chalcopyrite InLiTe2 | hybrid DFT (HSE06) | theoretical least direct gap 2.32 eV | theoretical band gap with spin-orbit coupling 2.02 eV; vs observed: band gap 1.46 eV (chalcopyrite)
InSiO3 [P-31m] | hybrid DFT (HSE06) | theoretical least direct gap 4.35 eV | theoretical band gap with spin-orbit coupling 4.36 eV